* rhombohedral Pt3RhCa2 in R-3m, neutral interstitial C atom (C_{i}), supercell of 24 atoms: PBEsol DOS near E_F (about ±0.4 eV) 0.542 states/eV per atom
* Sr2CaCu2 in P4/mbm: HSE06 DOS near E_F (about ±0.4 eV) 0.545 states/eV per atom